Computed values

Compound & Method & Remark & ΔE (surface-bond-breaking vs lowest-energy intact configuration) [eV] \\
\hline
4-atom cobalt cluster supported on α-cristobalite SiO$_2$(101) with Si-H groups at a coverage of 4.9 nm⁻² & r2SCAN+rVV10 & this method missed its lab check; reactions weren't searched for, so a lower one may exist & -0.80 \\
cluster of 6 Nb atoms on a single layer of 1T-PtSe$_2$ & r2SCAN+rVV10 & this method missed its lab check; reactions weren't searched for, so a lower one may exist & -12.97 \\